Relaxed structures from a DFT study of the etch step (*C)2(*CF)CF + HF(g) → (*C)(*CF)CF2 + *CH (HF breaking the C-C back bond) on diamond(100)-(2×1), with one F on each dimer atom

They can include metastable forms, forms that only their symmetry keeps from distorting, and reference structures, such as a clean host or a free molecule. Many lattices were held, and may come from another functional. Learned potentials proposed many of the starting structures, and made any amorphous part.

A slab (128 C, 17 F and 17 H atoms), relaxed in r2SCAN+rVV10 with the first 64 atoms held:
162
Lattice="10.0616 0 0 0 10.0616 0 0 0 25" pbc="T T F"
H 0 0.053 6.001
H 2.515 0.054 6
H 5.031 0.055 6
H 7.546 0.054 6
H 0 2.539 6.028
H 2.516 2.54 6.028
H 5.031 2.541 6.029
H 7.546 2.54 6.028
H 0 5.085 6
H 2.516 5.085 6
H 5.031 5.085 6.001
H 7.546 5.085 6
H 0 7.57 6.028
H 2.517 7.57 6.029
H 5.031 7.57 6.028
H 7.544 7.57 6.029
C 0 0.473 7.012
C 2.515 0.473 7.011
C 5.031 0.474 7.012
C 7.546 0.473 7.011
C 0 2.096 7.029
C 2.515 2.097 7.029
C 5.031 2.097 7.03
C 7.546 2.097 7.029
C 0 5.504 7.012
C 2.515 5.504 7.012
C 5.031 5.504 7.012
C 7.546 5.504 7.012
C 0 7.127 7.03
C 2.516 7.127 7.03
C 5.031 7.127 7.029
C 7.546 7.127 7.03
C 1.258 0.11 7.818
C 3.773 0.11 7.818
C 6.288 0.11 7.818
C 8.804 0.11 7.818
C 1.258 2.446 7.843
C 3.773 2.446 7.844
C 6.289 2.446 7.844
C 8.804 2.446 7.843
C 1.258 5.141 7.818
C 3.773 5.141 7.819
C 6.288 5.141 7.819
C 8.804 5.141 7.818
C 1.258 7.477 7.843
C 3.774 7.477 7.843
C 6.288 7.477 7.843
C 8.804 7.477 7.843
C 1.258 3.808 8.638
C 3.773 3.808 8.638
C 6.289 3.808 8.638
C 8.804 3.808 8.638
C 1.258 8.839 8.638
C 3.773 8.839 8.638
C 6.288 8.839 8.638
C 8.804 8.839 8.638
C 1.258 1.258 8.823
C 3.773 1.258 8.823
C 6.288 1.258 8.823
C 8.804 1.258 8.823
C 1.258 6.289 8.823
C 3.773 6.289 8.824
C 6.288 6.289 8.824
C 8.804 6.289 8.823
C 0 3.809 9.563
C 2.515 3.809 9.563
C 5.031 3.809 9.564
C 7.546 3.809 9.563
C 0 8.84 9.563
C 2.516 8.84 9.563
C 5.031 8.84 9.563
C 7.546 8.84 9.563
C 0 1.261 9.675
C 2.515 1.261 9.675
C 5.031 1.261 9.675
C 7.546 1.261 9.675
C 0 6.292 9.675
C 2.515 6.292 9.675
C 5.031 6.292 9.676
C 7.546 6.292 9.675
C 0 2.556 10.458
C 2.515 2.556 10.459
C 5.031 2.556 10.459
C 7.546 2.556 10.458
C 0 7.587 10.459
C 2.516 7.587 10.459
C 5.031 7.587 10.459
C 7.546 7.587 10.458
C 0 0.008 10.566
C 2.516 0.008 10.566
C 5.031 0.008 10.566
C 7.546 0.008 10.565
C 0 5.039 10.566
C 2.515 5.039 10.566
C 5.031 5.039 10.566
C 7.546 5.039 10.566
C 1.258 2.559 11.313
C 3.773 2.559 11.313
C 6.289 2.559 11.313
C 8.804 2.559 11.313
C 1.258 7.589 11.313
C 3.773 7.59 11.314
C 6.288 7.589 11.313
C 8.804 7.589 11.313
C 1.258 0.01 11.49
C 3.773 0.01 11.491
C 6.289 0.01 11.49
C 8.804 0.01 11.489
C 1.258 5.04 11.49
C 3.773 5.04 11.491
C 6.289 5.04 11.49
C 8.804 5.04 11.49
C 1.258 1.36 12.287
C 3.773 1.36 12.288
C 6.289 1.36 12.287
C 8.804 1.36 12.286
C 1.258 3.72 12.313
C 3.773 3.72 12.313
C 6.289 3.72 12.313
C 8.804 3.72 12.313
C 1.258 6.39 12.287
C 3.773 6.39 12.288
C 6.288 6.39 12.287
C 8.804 6.389 12.287
C 1.258 8.751 12.313
C 3.773 8.751 12.314
C 6.288 8.751 12.313
C 8.804 8.751 12.313
C 0 1.723 13.095
C 2.515 1.724 13.097
C 5.031 1.724 13.097
C 7.546 1.723 13.095
C 0 3.345 13.115
C 2.515 3.345 13.115
C 5.031 3.345 13.115
C 7.546 3.345 13.115
C 0 6.753 13.096
C 2.516 6.754 13.097
C 5.031 6.754 13.097
C 7.546 6.753 13.096
C 0 8.373 13.11
C 2.516 8.376 13.116
C 5.031 8.376 13.116
C 7.546 8.373 13.11
F 7.548 1.248 14.358
F 10.061 1.248 14.358
F 2.515 1.251 14.359
F 5.032 1.252 14.359
F 0 3.783 14.389
F 2.515 3.783 14.39
F 5.031 3.784 14.39
F 7.546 3.783 14.39
F -0.001 6.286 14.361
F 2.515 6.282 14.36
F 5.031 6.283 14.36
F 7.547 6.286 14.361
F 0.004 8.81 14.393
F 2.513 8.813 14.391
F 5.033 8.814 14.391
F 7.542 8.81 14.393
H 8.788 9.566 15.926
F 8.806 9.979 16.751

A slab (128 C, 17 F and 17 H atoms), relaxed in r2SCAN+rVV10 with the first 64 atoms held:
162
Lattice="10.0616 0 0 0 10.0616 0 0 0 25" pbc="T T F"
H 0 0.053 6.001
H 2.515 0.054 6
H 5.031 0.055 6
H 7.546 0.054 6
H 0 2.539 6.028
H 2.516 2.54 6.028
H 5.031 2.541 6.029
H 7.546 2.54 6.028
H 0 5.085 6
H 2.516 5.085 6
H 5.031 5.085 6.001
H 7.546 5.085 6
H 0 7.57 6.028
H 2.517 7.57 6.029
H 5.031 7.57 6.028
H 7.544 7.57 6.029
C 0 0.473 7.012
C 2.515 0.473 7.011
C 5.031 0.474 7.012
C 7.546 0.473 7.011
C 0 2.096 7.029
C 2.515 2.097 7.029
C 5.031 2.097 7.03
C 7.546 2.097 7.029
C 0 5.504 7.012
C 2.515 5.504 7.012
C 5.031 5.504 7.012
C 7.546 5.504 7.012
C 0 7.127 7.03
C 2.516 7.127 7.03
C 5.031 7.127 7.029
C 7.546 7.127 7.03
C 1.258 0.11 7.818
C 3.773 0.11 7.818
C 6.288 0.11 7.818
C 8.804 0.11 7.818
C 1.258 2.446 7.843
C 3.773 2.446 7.844
C 6.289 2.446 7.844
C 8.804 2.446 7.843
C 1.258 5.141 7.818
C 3.773 5.141 7.819
C 6.288 5.141 7.819
C 8.804 5.141 7.818
C 1.258 7.477 7.843
C 3.774 7.477 7.843
C 6.288 7.477 7.843
C 8.804 7.477 7.843
C 1.258 3.808 8.638
C 3.773 3.808 8.638
C 6.289 3.808 8.638
C 8.804 3.808 8.638
C 1.258 8.839 8.638
C 3.773 8.839 8.638
C 6.288 8.839 8.638
C 8.804 8.839 8.638
C 1.258 1.258 8.823
C 3.773 1.258 8.823
C 6.288 1.258 8.823
C 8.804 1.258 8.823
C 1.258 6.289 8.823
C 3.773 6.289 8.824
C 6.288 6.289 8.824
C 8.804 6.289 8.823
C 0 3.809 9.563
C 2.515 3.809 9.564
C 5.031 3.809 9.564
C 7.546 3.809 9.563
C 0 8.84 9.563
C 2.516 8.84 9.563
C 5.031 8.84 9.563
C 7.546 8.84 9.563
C 0 1.261 9.675
C 2.516 1.261 9.675
C 5.031 1.261 9.675
C 7.546 1.262 9.675
C 0 6.292 9.675
C 2.515 6.292 9.675
C 5.031 6.292 9.676
C 7.546 6.292 9.675
C 0 2.556 10.459
C 2.515 2.556 10.459
C 5.031 2.557 10.458
C 7.546 2.557 10.458
C 0 7.587 10.459
C 2.515 7.587 10.459
C 5.031 7.587 10.459
C 7.546 7.587 10.458
C 0 0.009 10.566
C 2.515 0.009 10.566
C 5.031 0.009 10.566
C 7.546 0.009 10.565
C 0 5.039 10.566
C 2.515 5.039 10.566
C 5.031 5.039 10.566
C 7.546 5.039 10.566
C 1.258 2.559 11.313
C 3.773 2.559 11.313
C 6.289 2.559 11.313
C 8.804 2.559 11.313
C 1.258 7.59 11.314
C 3.773 7.59 11.313
C 6.288 7.59 11.312
C 8.804 7.59 11.313
C 1.258 0.01 11.49
C 3.773 0.01 11.49
C 6.289 0.01 11.489
C 8.804 0.01 11.49
C 1.258 5.04 11.49
C 3.773 5.04 11.49
C 6.289 5.04 11.49
C 8.804 5.04 11.49
C 1.258 1.36 12.287
C 3.773 1.36 12.287
C 6.289 1.36 12.287
C 8.804 1.36 12.287
C 1.258 3.72 12.312
C 3.773 3.72 12.313
C 6.289 3.72 12.313
C 8.804 3.72 12.313
C 1.258 6.391 12.287
C 3.773 6.39 12.287
C 6.288 6.39 12.287
C 8.805 6.39 12.287
C 1.258 8.752 12.313
C 3.773 8.752 12.313
C 6.288 8.752 12.312
C 8.804 8.752 12.313
C 0 1.724 13.096
C 2.516 1.724 13.097
C 5.031 1.723 13.096
C 7.546 1.724 13.096
C 0 3.345 13.115
C 2.516 3.345 13.115
C 5.031 3.345 13.115
C 7.546 3.345 13.115
C 0 6.754 13.097
C 2.515 6.755 13.097
C 5.031 6.754 13.096
C 7.546 6.755 13.094
C 0 8.376 13.115
C 2.515 8.376 13.115
C 5.03 8.375 13.113
C 7.546 8.374 13.107
F 5.031 1.249 14.358
F 7.546 1.248 14.358
F 0 1.251 14.359
F 2.515 1.252 14.359
F 0 3.784 14.389
F 2.516 3.784 14.389
F 5.031 3.785 14.389
F 7.546 3.787 14.388
F 2.515 6.284 14.36
F 5.034 6.287 14.361
F 7.544 6.294 14.364
F 10.06 6.283 14.36
F 2.516 8.816 14.389
F 5.035 8.81 14.392
F 7.547 8.812 14.393
F 10.06 8.814 14.39
H 6.674 7.892 16.004
F 6.44 7.684 16.872

A slab (128 C, 17 F and 17 H atoms), relaxed in r2SCAN+rVV10 with the first 64 atoms held:
162
Lattice="10.0616 0 0 0 10.0616 0 0 0 25" pbc="T T F"
H 0 0.053 6.001
H 2.515 0.054 6
H 5.031 0.055 6
H 7.546 0.054 6
H 0 2.539 6.028
H 2.516 2.54 6.028
H 5.031 2.541 6.029
H 7.546 2.54 6.028
H 0 5.085 6
H 2.516 5.085 6
H 5.031 5.085 6.001
H 7.546 5.085 6
H 0 7.57 6.028
H 2.517 7.57 6.029
H 5.031 7.57 6.028
H 7.544 7.57 6.029
C 0 0.473 7.012
C 2.515 0.473 7.011
C 5.031 0.474 7.012
C 7.546 0.473 7.011
C 0 2.096 7.029
C 2.515 2.097 7.029
C 5.031 2.097 7.03
C 7.546 2.097 7.029
C 0 5.504 7.012
C 2.515 5.504 7.012
C 5.031 5.504 7.012
C 7.546 5.504 7.012
C 0 7.127 7.03
C 2.516 7.127 7.03
C 5.031 7.127 7.029
C 7.546 7.127 7.03
C 1.258 0.11 7.818
C 3.773 0.11 7.818
C 6.288 0.11 7.818
C 8.804 0.11 7.818
C 1.258 2.446 7.843
C 3.773 2.446 7.844
C 6.289 2.446 7.844
C 8.804 2.446 7.843
C 1.258 5.141 7.818
C 3.773 5.141 7.819
C 6.288 5.141 7.819
C 8.804 5.141 7.818
C 1.258 7.477 7.843
C 3.774 7.477 7.843
C 6.288 7.477 7.843
C 8.804 7.477 7.843
C 1.258 3.808 8.638
C 3.773 3.808 8.638
C 6.289 3.808 8.638
C 8.804 3.808 8.638
C 1.258 8.839 8.638
C 3.773 8.839 8.638
C 6.288 8.839 8.638
C 8.804 8.839 8.638
C 1.258 1.258 8.823
C 3.773 1.258 8.823
C 6.288 1.258 8.823
C 8.804 1.258 8.823
C 1.258 6.289 8.823
C 3.773 6.289 8.824
C 6.288 6.289 8.824
C 8.804 6.289 8.823
C 0 3.809 9.563
C 2.515 3.809 9.563
C 5.031 3.809 9.564
C 7.546 3.809 9.563
C 0 8.84 9.563
C 2.516 8.84 9.563
C 5.031 8.84 9.563
C 7.546 8.84 9.563
C 0 1.261 9.675
C 2.515 1.261 9.675
C 5.031 1.261 9.675
C 7.546 1.261 9.675
C 0 6.292 9.675
C 2.515 6.292 9.675
C 5.031 6.292 9.676
C 7.546 6.292 9.675
C 0 2.556 10.458
C 2.515 2.556 10.458
C 5.031 2.556 10.458
C 7.546 2.556 10.458
C 0 7.587 10.459
C 2.516 7.587 10.459
C 5.03 7.587 10.459
C 7.546 7.587 10.458
C 0 0.009 10.566
C 2.515 0.009 10.566
C 5.031 0.009 10.566
C 7.546 0.009 10.566
C 0 5.039 10.566
C 2.515 5.04 10.566
C 5.031 5.039 10.566
C 7.546 5.039 10.566
C 1.258 2.559 11.313
C 3.773 2.559 11.313
C 6.289 2.559 11.313
C 8.804 2.559 11.313
C 1.258 7.59 11.313
C 3.773 7.59 11.314
C 6.288 7.59 11.313
C 8.804 7.59 11.312
C 1.258 0.01 11.49
C 3.773 0.01 11.49
C 6.289 0.011 11.49
C 8.804 0.01 11.49
C 1.258 5.04 11.49
C 3.773 5.041 11.491
C 6.289 5.04 11.49
C 8.804 5.04 11.49
C 1.258 1.36 12.287
C 3.773 1.36 12.287
C 6.289 1.36 12.287
C 8.804 1.36 12.287
C 1.258 3.72 12.312
C 3.773 3.72 12.313
C 6.289 3.72 12.312
C 8.804 3.72 12.312
C 1.258 6.39 12.288
C 3.773 6.391 12.288
C 6.288 6.39 12.287
C 8.805 6.39 12.287
C 1.258 8.752 12.312
C 3.773 8.752 12.313
C 6.288 8.752 12.313
C 8.804 8.752 12.312
C 0 1.724 13.096
C 2.515 1.724 13.097
C 5.031 1.724 13.096
C 7.546 1.723 13.096
C 0 3.345 13.114
C 2.515 3.346 13.115
C 5.031 3.345 13.114
C 7.546 3.345 13.114
C 0 6.755 13.096
C 2.515 6.755 13.098
C 5.03 6.755 13.097
C 7.546 6.757 13.091
C 0.001 8.377 13.114
C 2.515 8.377 13.115
C 5.03 8.377 13.115
C 7.546 8.374 13.111
F 7.546 1.248 14.358
F 0 1.252 14.359
F 2.516 1.252 14.359
F 5.031 1.252 14.359
F 0 3.786 14.387
F 2.515 3.784 14.389
F 5.032 3.785 14.388
F 7.547 3.788 14.387
F 2.515 6.284 14.361
F 5.033 6.284 14.36
F 7.546 6.289 14.365
F 10.058 6.288 14.362
F 2.515 8.816 14.389
F 5.032 8.814 14.39
F 7.548 8.803 14.395
F 10.059 8.812 14.39
H 8.26 7.362 16.08
F 8.606 7.388 16.936

A slab (128 C, 17 F and 17 H atoms), relaxed in r2SCAN+rVV10 with the first 64 atoms held:
162
Lattice="10.0616 0 0 0 10.0616 0 0 0 25" pbc="T T F"
H 0 0.053 6.001
H 2.515 0.054 6
H 5.031 0.055 6
H 7.546 0.054 6
H 0 2.539 6.028
H 2.516 2.54 6.028
H 5.031 2.541 6.029
H 7.546 2.54 6.028
H 0 5.085 6
H 2.516 5.085 6
H 5.031 5.085 6.001
H 7.546 5.085 6
H 0 7.57 6.028
H 2.517 7.57 6.029
H 5.031 7.57 6.028
H 7.544 7.57 6.029
C 0 0.473 7.012
C 2.515 0.473 7.012
C 5.031 0.474 7.012
C 7.546 0.473 7.012
C 0 2.096 7.029
C 2.516 2.097 7.029
C 5.031 2.097 7.03
C 7.546 2.097 7.029
C 0 5.504 7.012
C 2.516 5.504 7.012
C 5.031 5.504 7.012
C 7.546 5.504 7.012
C 0 7.127 7.03
C 2.516 7.127 7.03
C 5.031 7.127 7.029
C 7.546 7.127 7.03
C 1.258 0.11 7.818
C 3.773 0.11 7.818
C 6.288 0.11 7.818
C 8.804 0.11 7.818
C 1.258 2.446 7.843
C 3.773 2.446 7.844
C 6.289 2.446 7.844
C 8.804 2.446 7.843
C 1.258 5.141 7.818
C 3.773 5.141 7.819
C 6.288 5.141 7.819
C 8.804 5.141 7.818
C 1.258 7.477 7.843
C 3.774 7.477 7.843
C 6.288 7.477 7.843
C 8.804 7.477 7.843
C 1.258 3.808 8.638
C 3.773 3.808 8.638
C 6.289 3.808 8.638
C 8.804 3.808 8.638
C 1.258 8.839 8.638
C 3.774 8.839 8.638
C 6.288 8.839 8.638
C 8.804 8.839 8.638
C 1.258 1.258 8.823
C 3.773 1.258 8.823
C 6.288 1.258 8.823
C 8.804 1.258 8.823
C 1.258 6.289 8.823
C 3.774 6.289 8.824
C 6.288 6.289 8.824
C 8.804 6.289 8.823
C 2.513 3.806 9.561
C 5.03 3.803 9.564
C 7.545 3.81 9.566
C 10.059 3.814 9.564
C 0.002 8.844 9.551
C 2.514 8.839 9.553
C 5.037 8.831 9.575
C 7.54 8.839 9.574
C 0.011 1.275 9.657
C 2.518 1.262 9.67
C 5.037 1.252 9.683
C 7.542 1.259 9.678
C 2.512 6.286 9.665
C 5.036 6.288 9.684
C 7.54 6.298 9.69
C 10.056 6.294 9.675
C 2.505 7.579 10.435
C 0.029 0.034 10.519
C 5.033 2.549 10.462
C 0.004 2.565 10.453
C 2.518 2.554 10.458
C 7.547 2.557 10.46
C 5.033 7.58 10.482
C 7.533 7.597 10.493
C 10.049 7.588 10.452
C 2.524 0.012 10.552
C 7.559 -0.001 10.572
C 2.506 5.033 10.558
C 5.025 5.025 10.567
C 7.539 5.04 10.578
C 10.05 5.044 10.572
C 5.04 10.047 10.583
C 6.291 2.546 11.316
C 1.261 2.562 11.311
C 3.775 2.55 11.315
C 8.809 2.569 11.309
C 1.249 7.587 11.287
C 3.747 7.576 11.29
C 8.785 7.623 11.331
C 8.874 0.045 11.414
C 6.291 7.575 11.398
C 1.274 0.018 11.463
C 1.246 5.042 11.487
C 3.757 5.027 11.479
C 6.277 5.015 11.503
C 8.79 5.055 11.51
C 6.303 10.041 11.545
C 3.769 10.059 11.483
C 8.921 8.846 12.22
C 3.775 1.345 12.29
C 6.292 1.336 12.277
C 1.264 1.36 12.284
C 8.828 1.358 12.25
C 1.259 3.723 12.309
C 3.772 3.711 12.316
C 6.292 3.691 12.339
C 8.8 3.718 12.335
C 6.25 6.341 12.316
C 1.231 6.396 12.275
C 3.728 6.375 12.252
C 8.777 6.441 12.313
C 3.725 8.728 12.278
C 1.275 8.753 12.264
C 6.21 8.685 12.468
H 8.087 8.993 12.836
C 7.56 1.655 13.05
C 0.005 1.734 13.093
C 2.518 1.718 13.096
C 5.037 1.709 13.097
C 2.516 3.341 13.114
C 5.031 3.32 13.122
C 7.552 3.261 13.149
C 0.005 3.355 13.109
C 4.936 6.686 13.093
C 2.475 6.752 13.072
C 10.046 6.807 13.098
C 0.049 8.433 13.061
C 2.488 8.366 13.079
C 4.901 8.368 13.119
C 7.505 6.576 13.191
C 7.11 7.932 13.889
F 7.603 5.673 14.196
F 7.56 1.074 14.275
F 4.822 6.053 14.277
F 2.447 6.29 14.339
F 0.127 8.936 14.31
F 4.783 8.969 14.326
F 2.513 1.245 14.359
F 5.05 1.272 14.371
F 10.05 1.297 14.367
F 5.038 3.71 14.412
F 0.01 3.823 14.377
F 2.52 3.781 14.389
F 10.033 6.391 14.383
F 2.471 8.803 14.353
F 7.552 3.489 14.478
F 7.994 8.676 14.547
F 6.35 7.543 14.911
